DFT results

AgIn (#187), +1.5% [112̄0] uniaxial strain; RPBE; density of electronic states g(E) within roughly 0.2 eV on either side of the Fermi level 0.317 states/eV per atom; mean Fermi speed 11.10 10⁵ m/s; strain energy 0.596 meV/atom; axial stress under uniaxial loading (tensile positive) 0.481 GPa
TaVCo₄ (#216), -2.4% [001] uniaxial strain; LDA (remark: doubtful); magnetic moment 0.00 μB per atom
Cd₃ZnSe₄ (#6); PBEsol; formation energy per atom -0.57 eV per atom
In₄Ga₃AlN₈ (#6); PET-OMat-S+D3(BJ) (machine-learned potential); minimum optical phonon frequency ω_min at the Γ point (imaginary modes negative) 72.33 cm⁻¹
δ′-LiAl3 (Pm-3m), +1.5% uniaxial strain along [111]; PBEsol; a-axis lattice constant 4.020 angstrom; density 2.248 g/cc; average distance from each atom to its closest neighbor 2.825 angstrom; shortest Li nearest-neighbour distance 2.825 angstrom; maximum distance from Li to its first-shell neighbors 2.860 angstrom; mean ε_trans -0.369 % [measured: unstrained LiAl3 (δ' (L12), Pm-3m): a = 4.01 Å]
Pb₃Ge₅ (#156); SevenNet-l3i5 (machine-learned potential) (remark: doubtful: it relaxed to a cell whose proportions differ from the given one's by over 8%); formation energy per atom 0.14 eV per atom
HfZrN2 (P4/mmm), -0.5% uniaxial strain along [110]; PBE; density of electronic states g(E) within roughly 0.2 eV on either side of the Fermi level 0.319 states/eV per atom; mean Fermi speed 9.815 10⁵ m/s; strain energy 0.546 meV/atom; axial stress under uniaxial loading (tensile positive) -2.622 GPa
Ti8CN7 (Cmmm), +2% biaxial strain in the (001) plane; PBE; density of electronic states g(E) within roughly 0.4 eV on either side of the Fermi level 0.422 states/eV per atom; strain energy 14.13 meV/atom; average in-plane stress (σxx + σyy)/2 (tensile > 0) 11.34 GPa